Sc₄Ir₃(0001) surface [R3̄m, rhombohedral], 7.3 Å film
functional: HSE12s
average DOS within approximately ±0.2 eV of the Fermi level: 0.572 states/eV per atom

HfAuIn [Cmcm, orthorhombic]
functional: r²SCAN
average DOS within approximately ±0.2 eV of the Fermi level: 0.358 states/eV per atom